Simulation summary

When As randomly substituted for Rh in Rh (Fm3̄m, no. 225) (defect-to-lattice-site ratio 12.0:100) is calculated with PBEsol, the RMS atomic displacement from lattice sites is 0.12 angstrom and the maximum principal strain across cells, referenced to the volume-matched perfect crystal, with an uncertainty of up to 2 percentage points is 0.5 %. When Cu randomly substituted for Ta in Ta (Im3̄m, no. 229) (defect-to-lattice-site ratio 3.0:100) is calculated with PBEsol, the RMS atomic displacement from lattice sites is 0.02 angstrom and the maximum principal strain across cells, referenced to the volume-matched perfect crystal, with an uncertainty of up to 2 percentage points is 0.2 %.